Computed values

| Compound | Space group | System | Method | Remark | Result |
|---|---|---|---|---|---|
| NiTaMo4 | #65 | - | rMS-RPBEl | - | N(E) within ~0.2 eV of E_F 1.083 states/eV per atom |
| CaZnOTe | #186 | constrained to the SrZnOTe lattice | GW (G₀W₀@PBEsol) | - | calculated VBM–CBM gap 2.58 eV |
| Be2Mg5S4Se3 | R3m | - | PET-MAD-S 1.6+D3(BJ) (machine-learned potential) | without LO-TO splitting | top zone-centre optical mode 626 cm⁻¹ |
| RhNiCu3Al5 | #99 | - | r2SCAN | - | incompressibility 156 GPa |
| AgRu | #123 | - | LDA | - | calculated VBM–CBM gap 0.00 eV |
| LaNi4Al2 | #139 | - | MACE-MPA-0 (machine-learned potential) | - | incompressibility 108 GPa |
| Ba2PdAg3Ga4 | P-4m2 | - | PBEsol | - | atomic volume 22.1 Å³/atom |
| BaLaTi2O5 | #123 | - | PBEsol | without LO-TO splitting | top zone-centre optical mode 498 cm⁻¹ |
| Rh4CuAl5 | P4/mmm | -1.2% biaxial strain in the (001) plane | HSE06 | - | calculated VBM–CBM gap 0.00 eV |
| MgLu2SiO6 | R-3 | - | PBEsol | - | E_f -3.22 eV per atom |
| Rh3PtAl4 | Pmmm | - | PBEsol | without LO-TO splitting | top zone-centre optical mode 337 cm⁻¹ |
| Ca3HfGeO7 | #107 | - | vdW-DF-cx | - | m_e* 0.53 m0 |
| AuSn2Sb3 | #9 | - | optB88-vdW | doubtful: it includes the strain energy of another functional's geometry | E_f 0.10 eV per atom |
| BaGeAs2O8 | #12 | biaxial ε_∥ = -0.8%, (001) plane | r2SCAN | - | atomic volume 13.9 Å³/atom |
| Au3Ag4Si | #123 | at 9 GPa | PET-OMAD-S (machine-learned potential) | - | atomic volume 15.5 Å³/atom |
| ZrSeTe | #24 | ε_[010] = +1%, uniaxial | rMGGAC | - | calculated VBM–CBM gap 1.61 eV |
| MoCrGaC | #164 | - | PBEsol | - | atomic volume 11.9 Å³/atom |
| PdGeSe4 | #10 | (100) biaxial strain, ε_∥ = +3%, ε_⊥ = 0 | r²SCAN+rVV10 | - | N(E) within ~0.2 eV of E_F 0.146 states/eV per atom |
| CsLaIn2Cl6 | #146 | - | PBEsol | - | volumetric mass density 3.265 g/cm3; nearest-neighbor distance averaged over all atoms 2.891 Å; unit-cell parameter a 7.902 Å; lattice parameter c 20.15 Å; mean bond length between the Cs site and its 6 nearest neighbours 3.435 Å |
| ZrRuMnAl | F-43m | +1.6% uniaxial strain along [001], other dimensions held | PBEsol+DMFT | - | max. long-lived d moment (PM state) 2.310 Bohr magnetons; maximum equal-time d-shell moment 2.791 Bohr magnetons |
| CuCdF5 | #12 | - | MS1 | - | calculated VBM–CBM gap 0.00 eV |
| Ag2MgSiSeTe3 | #8 | - | PBEsol | - | mean bond length between the Mg site and its 4 nearest neighbours 2.785 Å |
| Sc4AsTeSeS | #74 | Imma site ordering, fraction of unlike pairs = 100% | HSE06 | doubtful: it includes the strain energy of another functional's geometry | energy difference ΔE with respect to the P2/m ordered configuration 4.790 meV atom⁻¹ |
| LaAg5Te4 | #12 | - | HSE06 | doubtful: it includes the strain energy of another functional's geometry | E_f -0.57 eV per atom |